DFT results

When an O atom (bonded to 3 In; 2.97 Å from the defect) at an O vacancy holding one H (charge +1; as H on metal; the missing O was bonded to 3 In and 1 Zn; nearest metals Zn at 2.0 Å, In at 2.0 Å, In at 2.7 Å, In at 3.1 Å and Ga at 3.3 Å) in amorphous InGaZnO₄ quenched at 3 K/ps is calculated with r2SCAN meta-GGA (remark: not checked against measurements; a learned potential made the glass; without the cell's charged background, about 0.2 eV higher per unit of positive charge; with the core hole its sign may differ), the ΔEB(O 1s, initial state) with respect to the pristine-film O average is -0.60 eV and the defect-induced initial-state shift in the O 1s binding energy of the same atom is -0.09 eV.